amorphous Ga-Zn oxide (Ga:Zn = 2:1), O atom (neighbours Ga at 1.77 Å (which has 3 O), Zn at 1.96 Å (5 O), Zn at 1.99 Å (4 O); 2.62 Å from the defect) at an O vacancy holding two H (charge +1; as two H on metals; the missing O was bonded to 2 Ga and 1 Zn; nearest metals Zn at 1.8 Å, Ga at 1.9 Å, Ga at 2.2 Å, Ga at 3.0 Å and Ga at 3.3 Å) | HSE06 on r2SCAN geometries (remark: a learned potential made the glass; the structure isn't a minimum in HSE06; this form is never the stable one in HSE06) | s-orbital spin population in the atom's PAW sphere 0.002 electrons | p-orbital spin population in the atom's PAW sphere 0.075 electrons
amorphous mixed oxide of indium, gallium and zinc in the atomic proportions 3:2:1, In atom (neighbours O at 2.08, 2.10, 2.17, 2.17 and 2.18 Å; nearest metal In at 3.10 Å; 4.93 Å from the defect) at an O vacancy (charge +1; the missing O was bonded to 3 In and 1 Ga; nearest metals Ga at 1.8 Å, In at 2.3 Å, In at 2.6 Å, In at 2.7 Å and In at 3.7 Å) | LAK on r2SCAN geometries (remark: a learned potential made the glass; this form is never the stable one in HSE06) | s-orbital spin population in the atom's PAW sphere 0.003 electrons | p-orbital spin population in the atom's PAW sphere 0.001 electrons | net spin of d character in the atom's projector augmented-wave sphere 0.000 electrons
melt-quenched amorphous InGaZnO4 (quench rate 3 K/ps), O atom (neighbours Zn at 1.91 Å (which has 4 O), In at 2.07 Å (5 O), In at 2.07 Å (6 O); 2.41 Å from the defect) at interstitial H (charge 0; as H on metal; nearest metals Zn at 1.7 Å, Zn at 1.7 Å, Ga at 2.8 Å, In at 3.1 Å and In at 3.2 Å) | HSE06 on r2SCAN geometries (remark: a learned potential made the glass; the structure isn't a minimum in HSE06; this form is never the stable one in HSE06) | s-orbital spin population in the atom's PAW sphere 0.005 electrons | p-orbital spin population in the atom's PAW sphere 0.152 electrons
amorphous oxide of Ga and Zn in the atomic ratio 1:1, Zn atom (neighbours O at 1.88, 1.97 and 2.03 Å; nearest metal Ga at 2.74 Å; 1.54 Å from the defect) at an O vacancy (charge +1; the missing O was bonded to 2 Ga and 1 Zn; nearest metals Zn at 1.5 Å, Ga at 1.8 Å, Ga at 3.0 Å, Ga at 3.1 Å and Ga at 3.3 Å) | LAK on r2SCAN geometries (remark: a learned potential made the glass; this form is never the stable one in HSE06) | s-orbital spin population in the atom's PAW sphere 0.036 electrons | p-orbital spin population in the atom's PAW sphere 0.039 electrons | net spin of d character in the atom's projector augmented-wave sphere 0.012 electrons
amorphous mixed oxide of indium, gallium and zinc in the atomic proportions 2:1:2, O atom (neighbours Zn at 2.03 Å (which has 4 O), In at 2.18 Å (5 O), In at 2.19 Å (5 O), In at 2.21 Å (5 O); 2.37 Å from the defect) at an O vacancy holding two H (charge +1; as two H on metals; the missing O was bonded to 3 In and 1 Zn; nearest metals In at 2.0 Å, Zn at 2.1 Å, In at 2.3 Å, In at 2.5 Å and Zn at 3.6 Å) | HSE06 on r2SCAN geometries (remark: a learned potential made the glass; the structure isn't a minimum in HSE06; this form is never the stable one in HSE06) | s-orbital spin population in the atom's PAW sphere 0.004 electrons | p-orbital spin population in the atom's PAW sphere 0.080 electrons
amorphous Ga-Zn oxide (Ga:Zn = 1:5), Ga atom (neighbours O at 1.84, 1.85 and 1.88 Å; nearest metal Zn at 2.83 Å; 1.7 Å from the defect) with the most spin in its sphere at an O vacancy holding one H (charge 0; as H on metal; the missing O was bonded to 1 Ga and 3 Zn; nearest metals Ga at 1.7 Å, Zn at 2.0 Å, Zn at 2.0 Å, Zn at 2.2 Å and Zn at 3.1 Å) | LAK on r2SCAN geometries (remark: a learned potential made the glass; this form is never the stable one in HSE06) | s-orbital spin population in the atom's PAW sphere 0.083 electrons | p-orbital spin population in the atom's PAW sphere 0.099 electrons | net spin of d character in the atom's projector augmented-wave sphere 0.011 electrons
amorphous oxide of In and Zn in the atomic ratio 1:3, O atom (neighbours Zn at 1.97 Å (which has 4 O), Zn at 2.03 Å (4 O), In at 2.19 Å (5 O), In at 2.39 Å (6 O); H at 2.18 Å; 2.18 Å from the defect) at interstitial H (charge 0; as H on metal; nearest metals Zn at 1.7 Å, Zn at 1.9 Å, In at 2.1 Å, In at 2.7 Å and Zn at 3.1 Å) | HSE06 on r2SCAN geometries (remark: a learned potential made the glass; the structure isn't a minimum in HSE06; this form is never the stable one in HSE06) | s-orbital spin population in the atom's PAW sphere 0.006 electrons | p-orbital spin population in the atom's PAW sphere 0.139 electrons
amorphous oxide of In and Zn in the atomic ratio 1:2, Zn atom (neighbours O at 1.94, 1.97, 2.00 and 2.14 Å; H at 1.97 Å; nearest metal Zn at 2.86 Å; 1.97 Å from the defect) at interstitial H (charge 0; as H on metal; nearest metals Zn at 1.8 Å, Zn at 2.0 Å, In at 2.2 Å, Zn at 3.1 Å and Zn at 3.1 Å) | HSE06 on r2SCAN geometries (remark: a learned potential made the glass; the structure isn't a minimum in HSE06; this form is never the stable one in HSE06) | s-orbital spin population in the atom's PAW sphere -0.008 electrons | p-orbital spin population in the atom's PAW sphere -0.006 electrons | net spin of d character in the atom's projector augmented-wave sphere 0.025 electrons
amorphous oxide of In and Ga in the atomic ratio 1:1, In atom (neighbours O at 2.03, 2.05, 2.13 and 2.17 Å; nearest metal Ga at 3.29 Å; 4.56 Å from the defect) at an O vacancy holding two H (charge +1; as H2; the missing O was bonded to 3 Ga; nearest metals Ga at 1.8 Å, Ga at 2.2 Å, Ga at 2.3 Å, Ga at 3.3 Å and In at 3.4 Å) | r²SCAN (remark: a learned potential made the glass; it may ionize in a larger cell; this form is never the stable one in HSE06) | s-orbital spin population in the atom's PAW sphere 0.003 electrons | p-orbital spin population in the atom's PAW sphere 0.000 electrons | net spin of d character in the atom's projector augmented-wave sphere 0.000 electrons
amorphous In-Ga-Zn oxide (In:Ga:Zn = 1:2:1), O atom (neighbours Zn at 1.91 Å (which has 4 O), Ga at 1.93 Å (4 O), Zn at 2.14 Å (5 O), In at 2.15 Å (6 O); 3.28 Å from the defect) at an O vacancy (charge +1; the missing O was bonded to 1 In, 1 Ga and 1 Zn; nearest metals Ga at 2.0 Å, Zn at 2.0 Å, In at 2.9 Å, Ga at 3.1 Å and Ga at 3.2 Å) | LAK on r2SCAN geometries (remark: a learned potential made the glass; this form is never the stable one in HSE06) | s-orbital spin population in the atom's PAW sphere 0.003 electrons | p-orbital spin population in the atom's PAW sphere 0.041 electrons
amorphous mixed oxide of indium, gallium and zinc in the atomic proportions 2:1:1, In atom (neighbours O at 2.02, 2.11, 2.17, 2.17 and 2.39 Å; nearest metal In at 3.14 Å; 4.36 Å from the defect) at an O vacancy holding one H (charge 0; as H on metal; the missing O was bonded to 3 In and 1 Zn; nearest metals Ga at 1.7 Å, In at 1.8 Å, In at 2.3 Å, Zn at 2.9 Å and In at 3.6 Å) | HSE06 on r2SCAN geometries (remark: a learned potential made the glass; this form is never the stable one in HSE06) | s-orbital spin population in the atom's PAW sphere 0.004 electrons | p-orbital spin population in the atom's PAW sphere 0.001 electrons | net spin of d character in the atom's projector augmented-wave sphere 0.000 electrons
amorphous mixed oxide of indium, gallium and zinc in the atomic proportions 2:2:1, O atom (neighbours Ga at 1.80 Å (which has 5 O), Zn at 1.94 Å (4 O), Zn at 1.95 Å (4 O); H at 2.22 Å; 2.22 Å from the defect) at interstitial H (charge 0; as H on metal; nearest metals Zn at 2.0 Å, Zn at 2.1 Å, Ga at 2.8 Å, Zn at 2.9 Å and Ga at 3.0 Å) | r²SCAN (remark: a learned potential made the glass; this form is never the stable one in HSE06) | s-orbital spin population in the atom's PAW sphere 0.005 electrons | p-orbital spin population in the atom's PAW sphere 0.099 electrons
amorphous oxide of Ga and Zn in the atomic ratio 5:1, O atom (neighbours Ga at 1.80 Å (which has 3 O), Ga at 1.82 Å (4 O), Zn at 2.08 Å (5 O); 3.03 Å from the defect) at an O vacancy (charge +1; the missing O was bonded to 2 Ga and 1 Zn; nearest metals Ga at 1.9 Å, Ga at 1.9 Å, Zn at 2.6 Å, Ga at 3.1 Å and Ga at 3.3 Å) | r²SCAN (remark: a learned potential made the glass; this form is never the stable one in HSE06) | s-orbital spin population in the atom's PAW sphere 0.002 electrons | p-orbital spin population in the atom's PAW sphere 0.063 electrons
amorphous mixed oxide of indium, gallium and zinc in the atomic proportions 1:4:1, O atom (neighbours Ga at 1.86 Å (which has 5 O), Ga at 1.96 Å (5 O), Zn at 2.00 Å (5 O); 2.21 Å from the defect) at an O vacancy holding one H (charge 0; as H on metal; the missing O was bonded to 2 Ga; nearest metals Ga at 1.8 Å, Ga at 2.5 Å, Zn at 2.7 Å, Ga at 2.8 Å and Zn at 3.0 Å) | HSE06 on r2SCAN geometries (remark: a learned potential made the glass; this form is never the stable one in HSE06) | s-orbital spin population in the atom's PAW sphere 0.009 electrons | p-orbital spin population in the atom's PAW sphere 0.114 electrons
amorphous mixed oxide of indium, gallium and zinc in the atomic proportions 4:1:1, H atom (neighbours Zn at 1.67 Å (which has 3 O), In at 2.14 Å (5 O); nearest O at 2.39 and 2.71 Å) at an O vacancy holding one H (charge 0; as H on metal; the missing O was bonded to 3 In and 1 Zn; nearest metals In at 1.9 Å, Ga at 1.9 Å, In at 2.5 Å, In at 3.0 Å and Zn at 3.0 Å) | r²SCAN (remark: a learned potential made the glass; the structure isn't a minimum in HSE06; it may ionize in a larger cell; this form is never the stable one in HSE06) | s-orbital spin population in the atom's PAW sphere 0.025 electrons
amorphous oxide of In and Zn in the atomic ratio 2:1, In atom (neighbours O at 2.15, 2.16, 2.18, 2.19 and 2.24 Å; nearest metal Zn at 3.00 Å; 3.81 Å from the defect) at an O vacancy (charge +1; the missing O was bonded to 3 In and 1 Zn; nearest metals In at 1.8 Å, In at 2.2 Å, Zn at 2.2 Å, In at 2.8 Å and In at 3.6 Å) | LAK on r2SCAN geometries (remark: a learned potential made the glass; it may ionize in a larger cell; this form is never the stable one in HSE06) | s-orbital spin population in the atom's PAW sphere 0.002 electrons | p-orbital spin population in the atom's PAW sphere 0.000 electrons | net spin of d character in the atom's projector augmented-wave sphere 0.000 electrons